PET-OMat-S (machine-learned potential) run on Pb2Sn2HgS5 in Cm, Br substituting for S (site 5 of 5), 1 in 15 finished: ΔE_sub = -0.35 eV
r2SCAN run on NaBe4As3 in P4/mmm, neutral H interstitial, 64-atom cell (remark: doubtful: differences from other cells or methods may come from unequal k-meshes, smearings or other settings) finished: maximum atom-resolved spin moment = 0.548 μB
PBEsol run on InAgYCa in F4̄3m, neutral silver antisite on the calcium site, relative to the pure elements, supercell of 32 atoms finished: E_form = 1.03 eV
optB88-vdW run on Sn₂NbHfS₈ in P3m1, bromine on the sulfur site (site 7 of 8), 1 in every 24 substituted (remark: doubtful: the cells may differ in a second way, such as a distortion that only some of them made, so their differences needn't come from the stated change) finished: DOS near E_F (about ±0.4 eV) = 0.306 states/eV per atom
r2SCAN run on (110) FeB-type titanium monosilicide surface in Pnma, 7.9 Å thin film finished: average nearest-neighbor distance = 2.440 Å, geometric slab thickness excluding atomic radii = 6.864 Å, shortest interatomic distance = 2.350 Å
r2SCAN run on InAg6Al in P4/mmm finished: optical reflectance for 589 nm light = 80.09 %, imaginary part of the refractive index at 589 nm = 4.079, imaginary part of the refractive index at 193 nm = 1.470
HSE06 run on CoBr2 in P-3m1, sheet, 4 layers finished: net spin moment = 1.00 Bohr magnetons per atom
LDA run on Ni₂Pd₃CoFe₆ in P4mm, copper on the palladium site (site 3 of 3), 16.7% Cu doping finished: DOS near E_F (about ±0.4 eV) = 1.012 states/eV per atom, degree of spin polarisation around E_F = -54.46 %, total magnetization of the cell = 39.91 μB, maximum atom-resolved spin moment = 2.746 μB
HSE06 run on (110) Ni₄Si surface in I4/m, 3.8 Å thin film (remark: doubtful: it includes the strain energy of another functional's geometry) finished: surface energy γ = 2.42 J/m²
HSE06 run on Sr5S4Se in C2/m finished: computed smallest valence-to-conduction band gap at the same k-point = 3.679 eV
PBEsol run on (112̄0) ZnHgMg₂Te₄ surface in P3m1, 9.0 Å thin film finished: EA = 3.81 eV
HSE06 run on Ti₂CdMgN₄ in Pc finished: density = 4.580 g/cm^3, average nearest-neighbor distance = 1.975 Å, lattice parameter a = 5.325 Å, cell length b = 5.786 Å, length of lattice vector c = 8.618 Å, conventional-cell β = 128.0 deg
PBEsol run on (110) Al₄Ni₅Sc surface in P4/mmm, 6.1 Å thin film finished: computed E_gap = 0.00 eV
MACE-MPA-0 (machine-learned potential) run on (100) CuAu₃ surface in I4/mmm, 4.0 Å thin film finished: surface energy γ = 0.92 J/m²
TM run on HfSbTe in Immm, (100) surface, 5.8 Å film (remark: doubtful) finished: DOS near E_F (about ±0.2 eV) = 0.435 states/eV per atom
HSE06 run on MgCd6ZnSe8 in P-42m, Te substituting for Se (next to 3 Cd and 1 Mg), 1 in 16 finished: computed largest energy gap near the Fermi level = 1.729 eV, computed E_gap (HOMO-LUMO) = 1.729 eV